DFT results

We ran r2SCAN on cubic ZnBa$_2$TeO$_6$ (Fm-3m) and found that its electron density of states mass is 0.24 m_e, its effective density of conduction states at 300 K is 2.9e+18 per cm³, its distance to the next conduction band is 4.15 eV, its hole mass is 2.2 m_e, its hole density of states mass is 7.1 m_e and its effective density of valence states at 300 K is 4.8e+20 per cm³. We ran r2SCAN on LiBiCu2O4 (P4/nmm) and found that its electron density of states mass is 3.7 m_e, its effective density of conduction states at 300 K is 1.8e+20 per cm³, its distance to the next conduction band of its spin is 0.55 eV, its hole mass is 1.9 m_e, its hole density of states mass is 4.4 m_e and its effective density of valence states at 300 K is 2.3e+20 per cm³. We ran r2SCAN on rhombohedral ZnTe$_6$O$_{13}$ (R-3) and found that its electron density of states mass is 7.7 m_e, its effective density of conduction states at 300 K is 5.3e+20 per cm³, its distance to the next conduction band is 0.01 eV, its hole mass is 4.6 m_e, its hole density of states mass is 9.3 m_e and its effective density of valence states at 300 K is 7.1e+20 per cm³. When orthorhombic AgLi$_2$NaS$_2$ (Ibam) is calculated with r2SCAN, the electron density of states mass is 0.78 m_e, the effective density of conduction states at 300 K is 1.7e+19 per cm³, the distance to the next conduction band is 0.11 eV, the hole mass is 0.75 m_e, the hole density of states mass is 0.79 m_e and the effective density of valence states at 300 K is 1.7e+19 per cm³.